dissociative ionization of gaseous Ge(NCO)4 to Ge(NCO)3⁺ + NCO + 2e⁻ by electron impact by r2SCAN-D4//ωB97X-D3(BJ) (remark: not checked against measurements) → 0 K thermochemical threshold energy 12.08 eV
gaseous WF5(NCO)⁺, doublet, cation of: pentafluoro(isocyanato)tungsten by ωB97X-D3(BJ) → smallest tungsten–fluorine internuclear separation (central atom to ligand) 1.781 Å, max. central atom-ligand distance d(W-F) 1.812 Å, W–N distance 2.207 Å, smallest F–W–F bond angle 89 °, θ_max(F–W–F) 171 °, narrowest F–W–N angle 79 °
amorphous In-Zn-O with In:Zn = 1:1, O atom (neighbours Zn at 1.96 Å (which has 4 O), In at 2.08 Å (6 O), In at 2.17 Å (5 O), Zn at 2.31 Å (5 O); 2.68 Å from the defect) at an O vacancy (charge 0; the missing O was bonded to 2 In and 1 Zn; nearest metals In at 1.7 Å, Zn at 1.7 Å, In at 1.8 Å, Zn at 3.4 Å and Zn at 3.5 Å), 1 eV smearing, energy calibration from the experimental ZnO peak position by LAK with a full core hole on r2SCAN geometries (remark: such values missed their lab check; a learned potential made the glass) → leading-edge position of the O K-edge XAS at σ_abs = 0.25 Mb 530.96 eV, normalized first moment of the O K-edge XAS spectrum over 528–548 eV 538.27 eV, oxygen K-edge absorption peak energy (1st of 4 peaks) 532.9 eV, energy of the 2nd of 4 maxima in the oxygen K-edge X-ray absorption spectrum 534.9 eV, position of the 3rd of 4 oxygen K-edge X-ray absorption peaks 537.0 eV, photon energy of the 4th of 4 absorption maxima at the oxygen K edge 542.9 eV
fcc Ag Σ51(551)[1-10] STGB by r2SCAN meta-GGA (remark: not checked against measurements) → work of separation (W_sep) 1.67 J m-2
Si36O75H6 model of amorphous SiO2 with a 1:6 OH-to-Si ratio, reaction Si-OH + HCl → Si-Cl + H2O of one molecule with one Si-OH bond, at one 1.62 Å bond picked for a low transition state, with the attacked Si bonded to 4 O, and the leaving O to 1 H and 1 Si at an angle of 118° to the bond, in the product by r2SCAN+rVV10 (remark: the glass is a bond-switching model) → partial charge of the attacked silicon from Bader analysis 3.19 e, Bader charge on the Cl atom of the molecule -0.76 e
(-111)-oriented monoclinic HfO2 after surface hydroxylation (2.3 × 10¹⁴ terminal and 2.3 × 10¹⁴ bridging OH groups/cm²), Cl atom (in C10H10ClHf; bonded to Hf, and to Hf of the surface) of the adsorbed product of the step O-H* + HfCp2Cl2 → O-Hf(C5H5)2Cl* + HCl, coverage = 0.76/nm2 by r2SCAN ΔSCF on r2SCAN+rVV10 geometries (remark: not checked against measurements; the product may have lower forms) → core-level Cl 2p3/2 binding-energy shift (relative to Cl bonded to Hf in gaseous HfCp2Cl2) -0.07 eV, initial-state part of the Cl 2p3/2 shift (relative to Cl bonded to Hf in gaseous HfCp2Cl2) 0.97 eV, final-state (screening) part of the Cl 2p3/2 shift (relative to Cl bonded to Hf in gaseous HfCp2Cl2) -1.04 eV
the gas-phase dissociative electron attachment e⁻ + CHClBr → CHBr + Cl⁻ by PBE0-D3(BJ)//ωB97X-D3(BJ) (remark: not checked against measurements; a ground state's spin is unsure) → 0 K thermochemical threshold energy 0.42 eV
In_6 on clean MgO(100), lowest-energy structure found, unreacted with the surface by HSE06+D3(BJ)//r2SCAN+rVV10 (remark: the same calculation in r2SCAN+rVV10 missed its lab check) → Eb = [n E_adatom/slab − E_cluster/slab − (n − 1) E_slab]/n 1.15 eV, binding energy per atom relative to free atoms (positive = bound) 2.08 eV, energy cost of dividing into two surface-bound clusters with 4 and 2 atoms 1.30 eV
slab model of the monoclinic HfO2 (-111) surface (P21/c, free-standing, 6 cation layers), bare, doped with 1 Nb for Hf and 1 N for O per 44 Å² cell, dopants in the outermost cation layer by r2SCAN+rVV10 (remark: not checked against measurements) → average ECN of Nb 5.4, mean niobium bond length ⟨d⟩ 2.012 Å, average Bader charge on the niobium atoms 2.69 e, mean number of cations bound to N 4, mean nitrogen bond length ⟨d⟩ 2.130 Å, average Bader charge on the nitrogen atoms -1.54 e
Si(111):H (1 H per top Si) after H → Cl exchange at 0.9 sites/nm², recoil ejection of Cl from the surface, outermost Cl atom with 1 Cl-Si bond to the surface, recoil along the outward surface normal, 1.15 nm² cell, 0 K by PBEsol on r2SCAN geometries (remark: the same calculation in r2SCAN missed its lab check on differences between elements' cohesive energies) → unrelaxed removal energy of neutral Cl (all atoms fixed) 4.43 eV
isolated neutral Fe–Co atom pair, lowest-energy state found, with respect to the isolated atoms by scalar-relativistic Hartree-Fock (remark: not checked against measurements) → two-body interaction energy at 2 Å separation 2.819 eV
Ir (Fm-3m), B step (close-packed, with a triangular microfacet) on the (111) surface, unreconstructed, one layer high, from the vicinal (331) surface with terraces 5.5 Å wide by LDA on rescaled PBEsol geometries (remark: the same calculation in r2SCAN+rVV10 missed its lab check) → energy to form one repeat length of step edge 710 meV, ledge energy per unit length 262.4 meV/Å